DFT-PBEsol gives NaH6PO6 (P212121) (external pressure of 5 GPa) a static dielectric constant ε0 of 7.0. SevenNet-0+D3(BJ) (machine-learned potential) gives ordered Ba0.5Sr0.5ZrO3 (Amm2) ((100) in-plane biaxial strain of +2%) an energy difference ΔE with respect to the unstrained lattice of 10.98 meV/atom and an average in-plane stress (tensile positive) of 5.500 GPa. SevenNet-l3i5 (machine-learned potential) gives ordered Al4.5Ga1.5N (P-3m1) (remark: without LO-TO splitting) a top zone-centre optical mode of 892 1/cm. DFT-PBEsol gives MoSi2-type Cr2Al (uniaxial [100] strain of +2%) a volume per atom of 12.3 Å³/atom. r2SCAN+rVV10 predicts that ordered Ba0.5Sr0.5HfO3 (Fm-3m) has a volume per atom of 14.2 Å³/atom. DFT-r2SCAN predicts that CdZnTiSe4 (I-4) has a direction-averaged hole mass mh (harmonic mean) of 1.032 m₀. optB88-vdW gives 1T-HfS2 (P-3m1) a calculated Eg (direct) of 1.793 eV. DFT-HSE06 predicts that CrPd6Au2 (C2/m) (remark: not the ground state) has a volume per atom of 15.6 Å³/atom. optB86b-vdW gives BeCd2SSe2 (Cm) (remark: doubtful: it includes the strain energy of another functional's geometry) a ΔHf of -0.69 eV atom⁻¹. DFT-r2SCAN predicts that Ca2Ag2AlSn3 (Cm) (external pressure of 0.5 GPa) has a Debye temperature derived from elastic moduli of 212.6 K. DFT-r2SCAN gives PtPd2Tl (P4/mmm) ((001) in-plane biaxial strain of -0.8%) a calculated E_gap of 0.00 eV. OFR2 gives YbAu2 (P6/mmm) an electronic density of states near the Fermi level (within about 0.2 eV) of 0.256 states/eV per atom and a Fermi velocity averaged over the Fermi surface of 9.457 10⁵ m/s.